formula  system  method  remark  result
α-cristobalite SiO2(101) with 4.9 single silanols per nm²  reaction O-AlMe2* + H → O-AlMe* + CH4 (ligand's removal by a hydrogen atom; following O-H* + AlMe3 → O-AlMe2* + CH4; the grafted Al is bonded to one O and one OH of the surface), 1.63 nm² cell  transition-state theory on rev-vdW-DF2//r²SCAN+rVV10  not checked against measurements  log10 of the number of barrier crossings per second per free site from the gas at 1 Torr, 100 °C -2.4; log10 of the number of barrier crossings per second per free site from the gas at 1 Torr, 200 °C -1.0; log10 of the number of barrier crossings per second per free site from the gas at 1 Torr, 300 °C 0.0; log10 of the number of barrier crossings per second per free site from the gas at 1 Torr, 400 °C 0.6
clean Si(001)-2x1  reaction GeH4(g) → GeH3* + H* (dissociative adsorption) at the two atoms of one dimer (bare Si and bare Si), 2.36 nm² supercell  transition-state theory on rev-vdW-DF2//r²SCAN+rVV10  r2SCAN+rVV10 missed its lab check on barriers  log10 of the number of barrier crossings per second per free site from the gas at 1 Torr, 400 °C 2.8; log10 of the number of barrier crossings per second per free site from the gas at 1 Torr, 600 °C 2.9; log10 of the number of barrier crossings per second per free site from the gas at 1 Torr, 800 °C 2.9; log10 of the number of barrier crossings per second per free site from the gas at 1 Torr, 1000 °C 3.0; base-10 logarithm of the rate constant (s⁻¹) at 400 °C, with the adsorbed state as the initial state 9.7; base-10 logarithm of the rate constant (s⁻¹) at 600 °C, with the adsorbed state as the initial state 10.2